HSE06 on r2SCAN geometries run on heavily doped InGaZnO4 (R3m) in which 1.4×10²¹ titanium atoms per cm³ replace 11.1% of the zinc atoms, Ga/Zn layer-ordered crystal, periodic neutral dopants, pristine r2SCAN cell, no SOC (remark: not checked against measurements) finished: fraction of the conduction band edge state on titanium = 0.5 %, exchange splitting of the conduction band minimum (minority minus majority spin) = 0.008 eV
LAK on r2SCAN geometries run on heavily doped InGaZnO4 (R3m) in which 1.4×10²¹ titanium atoms per cm³ replace 11.1% of the indium atoms, Ga/Zn layer-ordered crystal, periodic neutral dopants, pristine r2SCAN cell, no SOC (remark: not checked against measurements; its carriers are neither clearly free nor bound) finished: fraction of the conduction band edge state on titanium = 1.6 %, exchange splitting of the conduction band minimum (minority minus majority spin) = 0.016 eV